First-principles data

MoSe2, sheet by PBEsol (remark: without LO-TO splitting) -> highest phonon wavenumber at q = 0 (without LO–TO splitting) 355 1/cm
ordered Hf0.25Zr0.75S2 [I-42m] by PBE (remark: without LO-TO splitting) -> highest phonon wavenumber at q = 0 (without LO–TO splitting) 372 1/cm
ordered Sn0.5Ge0.5TiO4 [P3] by GLLB-SC (remark: doubtful) -> hole effective mass (harmonic mean over directions) 4.351 m_e
iron [Im-3m], initial structure: BCC by PBEsol -> D(E) averaged from about 0.2 eV below to about 0.2 eV above E_F 0.941 states/eV per atom, average electron speed at the Fermi level 4.121 10⁵ m/s, DOS spin polarization near E_F 46.41 %, largest atomic spin magnetic moment 2.141 μB, G_H 100.3 GPa, E_VRH 262.4 GPa [expt.: ordered moment = 2.2 μB (for Fe, polarized neutron diffraction), shear modulus = 81.6 GPa (293 K), Young's modulus = 200 GPa (bcc, 298 K)]
NbRu3O8 [Cmmm], at 4 GPa by PBEsol -> average volume per atom 10.5 A^3/atom
WMo2N3 [Cmc21], at 7.5 GPa by r2SCAN -> calculated band gap E_g 0.00 eV
NaCl-type silver fluoride by PBE+D3 -> average electron speed at the Fermi level 1.999 10⁵ m/s
MgHgS2 [P4/mmm] by PBEsol -> formation energy from the elements -0.73 eV atom⁻¹